Simulation summary

Within a thermal average over PBEsol's bands (fitted to HSE06's, with spin-orbit coupling), orthorhombic ZnBe₃Se₄ (Pmn2₁) (carriers: holes) is found to have a m*h,cond (HSE06 bands) of 0.617 mₑ. Within a thermal average over PBEsol's bands (fitted to HSE06's, with spin-orbit coupling), ZrNiGe half-Heusler (carriers: holes) is found to have a m*h,cond (HSE06 bands) of 0.857 mₑ. Within a thermal average over PBEsol's bands (fitted to HSE06's), trigonal MgAl₂Si₄C₆ (P3̄m1) (carriers: holes) is found to have a m*h,cond (HSE06 bands) of 2.678 mₑ. cubic K₂Sn₂O₃ (carriers: holes) was studied in a thermal average over PBEsol's bands (fitted to HSE06's), where its m*h,cond (HSE06 bands) equals 0.267 mₑ. In7AlP8 (F-43m) was studied in a thermal average over PBEsol's bands (fitted to HSE06's, with spin-orbit coupling), where its m*h,cond (HSE06 bands) equals 0.631 mₑ. Within a thermal average over PBEsol's bands (fitted to HSE06's, with spin-orbit coupling), tetragonal BeGeN₂ (P4̄m2) (carriers: holes) is found to have a m*h,cond (HSE06 bands) of 0.854 mₑ. trigonal TmAgTe₂ (P3̄m1) was studied in a thermal average over PBEsol's bands (fitted to HSE06's), where its m*h,cond (HSE06 bands) equals 0.315 mₑ. Within a thermal average over PBEsol's bands (fitted to HSE06's, with spin-orbit coupling), 2H epsilon-gallium selenide is found to have a m*h,cond (HSE06 bands) of 0.360 mₑ. β-V2O5 (P21/m) was studied in a thermal average over PBEsol's bands (fitted to HSE06's), where its m*h,cond (HSE06 bands) equals 3.765 mₑ. Within a thermal average over PBEsol's bands (fitted to HSE06's), orthorhombic aluminum vanadate (AlVO₄) (Imma) (carriers: holes) is found to have a m*h,cond (HSE06 bands) of 1.587 mₑ.